{"compound": "tetragonal Co1 V8 (110) surface", "space_group": "I4/mmm", "system": "film thickness 18.5 Å", "method": "r2SCAN+rVV10", "computed band gap [eV]": 0.0}
{"compound": "monoclinic Bi3 K4 S4 Sb1 Se4", "space_group": "Cm", "method": "r2SCAN0", "computed band gap [eV]": 2.4}
{"compound": "Hf1 Sb1 Y1", "system": "(100)-oriented film, thickness: approx. 8 Å, indexing: ordered cell, substitution: Gd for outermost Y", "method": "HSE06 hybrid DFT", "computed band gap [eV]": 0.0}
{"compound": "A15 Ta3Pt", "observed": "band gap 0 eV (A15, a metal, no gap)", "method": "HSE06 hybrid DFT", "computed band gap [eV]": 0.0}
{"compound": "tetragonal Al1 Mo1 Ru1 (110) surface", "space_group": "I4mm", "system": "film thickness 6.2 Å", "method": "HSE06 hybrid DFT", "computed band gap [eV]": 0.0}
{"compound": "orthorhombic Bi1 Li1 Sr1 (100) surface", "space_group": "Pnma", "system": "film thickness 4.0 Å", "method": "HSE06 hybrid DFT", "remark": "doubtful: the cells may differ in a second way, such as a distortion that only some of them made, so their differences needn't come from the stated change", "computed band gap [eV]": 1.2}
{"compound": "orthorhombic Bi2 S2 Se1", "space_group": "Immm", "method": "HISS", "computed band gap [eV]": 1.3}
{"compound": "Nb2WRuO8", "space_group": "Cmmm", "system": "(010) surface, 6.9 Å film", "method": "r2SCAN meta-GGA", "computed band gap [eV]": 0.0}
{"compound": "TaRh2", "system": "(001) film, about 12 Å thick, with Ni for the outermost Rh", "method": "r2SCAN meta-GGA", "computed band gap [eV]": 0.0}
{"compound": "tetragonal Br4 H1 K5 (001) surface", "space_group": "I4/mmm", "system": "film thickness 16.0 Å", "method": "HSE06 hybrid DFT", "computed band gap [eV]": 4.0}
{"compound": "Hf3Zn2In", "system": "(101) film, about 12 Å thick ({301} on the underlying tetragonal axes), with Ag for the outermost Zn", "method": "HSE06 hybrid DFT", "computed band gap [eV]": 0.0}
{"compound": "orthorhombic ordered In0.4Ga0.6As0.2Sb0.8 (010) surface", "space_group": "Imm2", "system": "film thickness 6.6 Å", "method": "DFT-LDA", "computed band gap [eV]": 0.0}
{"compound": "Mg3La", "space_group": "P63/mmc", "observed": "Mg3La (Fm-3m): band gap 0 eV (a metal, no gap)", "method": "DFT (PBEsol)", "computed band gap [eV]": 0.0}
{"compound": "monoclinic ordered BaSe0.2S0.6Te0.2", "space_group": "Cm", "method": "HSE06 hybrid DFT", "computed band gap [eV]": 2.7}
{"compound": "orthorhombic Br1 I2 Li3 (100) surface", "space_group": "Imm2", "system": "film thickness 10.9 Å", "method": "HSE06 hybrid DFT", "computed band gap [eV]": 5.5}
{"compound": "Fe5Mn2Ni5", "space_group": "C2/m", "method": "HSE06 hybrid DFT", "computed band gap [eV]": 0.0}
{"compound": "tetragonal Cr1 Mo8 (110) surface", "space_group": "I4/mmm", "system": "film thickness 13.1 Å", "method": "HSE06 hybrid DFT", "computed band gap [eV]": 0.0}
{"compound": "rhombohedral Ba1 In1 Rh2", "space_group": "R-3m", "method": "DFT-LDA", "computed band gap [eV]": 0.0}
{"compound": "orthorhombic Ag2 Au6 Sn1", "space_group": "Imm2", "method": "PBEsol+D3(BJ)", "computed band gap [eV]": 0.0}
{"compound": "tetragonal Ir1 Mn2 Pt1 Sn2", "space_group": "P-4m2", "method": "HSE06 hybrid DFT", "computed band gap [eV]": 0.0}
{"compound": "tetragonal Au1 Ba1 Sc1", "space_group": "P4/nmm", "method": "HSE12s+SOC", "computed band gap [eV]": 0.0}
{"compound": "rhombohedral ordered Cd0.25Hg0.75Se0.5Te0.5", "space_group": "R3m", "method": "DFT-LDA", "computed band gap [eV]": 0.0}
{"compound": "monoclinic Bi1 S1 Te1", "space_group": "C2/m", "method": "HSE06 hybrid DFT", "remark": "doubtful: the k-mesh, or the interpolation on it, may be too coarse", "computed band gap [eV]": 0.0}
{"compound": "Ca2YGa6", "system": "(10-10) film, about 13 Å thick ({11-20} on the underlying hexagonal axes), with Cd for the outermost Ca", "method": "DFT (PBEsol)", "computed band gap [eV]": 0.0}
{"compound": "TaCrMo4C4", "space_group": "P2/m", "method": "r2SCAN+SOC", "computed band gap [eV]": 0.0}
{"compound": "rhombohedral In4 Pd1 Pt2 (10-11) surface", "space_group": "R-3m", "system": "film thickness 10.8 Å", "method": "DFT-LDA", "computed band gap [eV]": 0.0}
{"compound": "monoclinic Au1 Pd3 Sr4 Zn4", "space_group": "Pm", "method": "HSE06 hybrid DFT", "computed band gap [eV]": 0.0}
{"compound": "trigonal Ba2 Ca7", "space_group": "P-31m", "method": "optB88-vdW", "computed band gap [eV]": 0.0}
{"compound": "β-RbCO2 (010) surface", "system": "film thickness 11.3 Å", "method": "HSE06 hybrid DFT", "computed band gap [eV]": 0.0}
{"compound": "trigonal bismuth selenide bromide (BiSeBr)", "space_group": "P3m1", "observed": "BiSeBr (Pnma): optical gap 1.54 eV (light polarised E perpendicular to c)", "method": "DFT-LDA", "computed band gap [eV]": 1.0}
{"compound": "rhombohedral Ag2 Ca4 Ga1 Zn1 (11-20) surface", "space_group": "R-3m", "system": "film thickness 12.8 Å", "method": "HSE06 hybrid DFT", "computed band gap [eV]": 0.0}
{"compound": "Ni2AuCu8", "space_group": "C2/m", "system": "(001) surface, 16.5 Å film", "method": "HSE06 hybrid DFT", "computed band gap [eV]": 0.0}